Simulation summary

HSE06 run on Ca6Se3TeS2 [C2/m] (remark: doubtful: it includes the strain energy of another functional's geometry) finished: energy of mixing ΔE_mix (reference states: Ca2SeTe and Ca2SeS, both in space group R-3m) = 19.63 meV per atom